DFT results

Crystal & Symmetry & Functional & Average bond length from Zr to its 11 closest atoms [angstrom] \\
\hline
HfZr$_5$Sn$_2$Ge & No. 38 & r2SCAN & 3.164 \\
HfZr$_5$GaBi$_2$ & No. 38 & r2SCAN & 3.193 \\